Computed values

a learned potential, on a structure that the potential relaxed and DFT didn't gives La3Pt (Pm-3n, no. 223) a volume of the MLFF-optimized structure without DFT optimization of 27.54 Å³ per atom, a MLFF formation energy E_form of the MLFF-optimised structure without DFT re-optimisation of -0.232 eV atom⁻¹ and a ΔE_MLIP vs. competing phases (MLIP-relaxed, not DFT-relaxed) of 374 meV atom⁻¹.

a learned potential, on a structure that the potential relaxed and DFT didn't gives PtSi6P4N12 (I-43m) a volume of the MLFF-optimized structure without DFT optimization of 11.03 Å³ per atom, a MLFF formation energy E_form of the MLFF-optimised structure without DFT re-optimisation of -0.759 eV atom⁻¹ and a ΔE_MLIP vs. competing phases (MLIP-relaxed, not DFT-relaxed) of 177 meV atom⁻¹.